First-principles data

| formula | space group | case | functional | result |
|---|---|---|---|---|
| CoPdGe2 | P21 | -1% biaxial strain in the (001) plane | DFT (PBEsol) | V/N 13.8 Å³/atom |
| Mg3NiGe2O8 | P-3m1 | - | PBE+U | maximum atom-resolved spin moment 1.830 Bohr magnetons |
| Sc3B5N8 | P3m1 | - | vdW-DF | density of electronic states g(E) within roughly 0.4 eV on either side of the Fermi level 0.281 states/eV per atom |
| W3TeO12 | Cm | at 5 GPa | DFT (r2SCAN) | V/N 13.4 Å³/atom |